Calculated properties

- RbV2(PO4)3 [C2]: r2SCAN+U other spins edge below the valence band top 0.98 eV, other spins edge above the conduction band bottom 0.86 eV